1. Mg5SrSb4 (P-3m1), absolute temperature 300 K: r2SCAN+rVV10 median free path (heat carriers) 9.4 nm, median speed (heat carriers) 1.9 km/s, median lifetime (heat carriers) 5.0 ps
2. Bi2Ni2TiMg (I-42d), absolute temperature 300 K: r²SCAN cubic forces at classical thermal displacements percent of harmonic 16, four phonon percent of heat carrying phonons scattering 5, tunnelling percent of conductivity 2
3. IrSi3As2 (P1): r²SCAN strongest Raman line 518 cm-1, strongest Raman line percent of area 17, strongest Raman line efficiency 10000 ×10⁻⁹ per cm per sr, total Raman efficiency 60000 ×10⁻⁹ per cm per sr, mean electronic permittivity 17.09
4. β-hafnium oxyphosphate, absolute temperature 600 K: r²SCAN frequency below which heat is carried (50%) 62 cm-1, frequency below which heat is carried (90%) 244 cm-1